DFT (PBEsol) predicts that MoNiCuAl (Pmmm) (-0.5% biaxial strain in the (001) plane) has an atomic volume of 12.8 Å³ per atom. DFT (PBE) predicts that BaHf2O6Sr (P4/mmm) has an atomic volume of 14.5 Å³ per atom. DFT (PBEsol) gives GaBP<sub>2</sub> (#115) an atomic volume of 15.5 Å³ per atom. PBE+D3(BJ) gives Al<sub>2</sub>NP (#187) an atomic volume of 19.2 Å³ per atom. DFT (PBEsol) gives MgSi<sub>3</sub> (#187) (remark: doubtful: it relaxed to a cell whose proportions differ from the given one's by over 8%) an atomic volume of 15.7 Å³ per atom. r2SCAN meta-GGA predicts that TaSi (P63/mmc) has an atomic volume of 20.7 Å³ per atom. DFT (PBE) gives Ag<sub>3</sub>Na<sub>5</sub>O<sub>4</sub> (#139) an atomic volume of 16.4 Å³ per atom. r2SCAN meta-GGA predicts that Nb<sub>2</sub>CN (#25) (under biaxial strain of -1% in the (100) plane) has an atomic volume of 11.0 Å³ per atom. DFT (PBEsol) gives VTaNbC3 (C2/m) (C2/m order with 56% unlike pairs) an atomic volume of 10.3 Å³ per atom. MACE-MPA-0 (machine-learned potential) predicts that In<sub>5</sub>NAs<sub>4</sub> (#160) has an atomic volume of 26.7 Å³ per atom. TPSS gives Cd<sub>2</sub>SSe (#166) an atomic volume of 21.9 Å³ per atom. DFT (PBE) predicts that InSbPAs (Pmm2) (+1.5% biaxial strain in the (010) plane) has an atomic volume of 25.1 Å³ per atom.